DFT results

Task: estimate the MS-PBEl result for SnSiCo6Ge4 (P6/mmm, hexagonal) (remark: doubtful: it includes the strain energy of another functional's geometry).
Answer: mixing energy relative to SnCo3Ge2 and SiCo3Ge2 in the P6/mmm structure 23.30 meV atom⁻¹